Simulation summary

Calculations on Re$_2$YBa$_4$O$_{12}$ [R$\bar{3}$m] with r²SCAN yield an O 2p electron count per atom (filled states) of 4.9 and a mean energy of the filled oxygen 2p states measured from the Fermi level of -4.60 eV.
Calculations on FeLa$_2$C$_4$ [Ibam] with r²SCAN yield an elastic constant C$_{44}$ of 33.6 GPa, an elastic constant C$_{55}$ of 42.0 GPa and an elastic constant C$_{66}$ of 36.8 GPa.
Calculations on C$_{24}$H$_{16}$N$_2$ [P$\bar{1}$] with r2SCAN+rVV10 yield an average atomic basin volume of carbon from Bader analysis of 10.7 Å³, an average atomic basin volume of hydrogen from Bader analysis of 6.4 Å³ and an average atomic basin volume of nitrogen from Bader analysis of 22.1 Å³.
With r²SCAN, we obtain for Pt$_{12}$MnHf$_3$ [P4/mmm] a bulk resistivity times mean free path along the axis where the product is largest of 36.6 ×10⁻¹⁶ Ω m² and a current spin polarization of 5 %.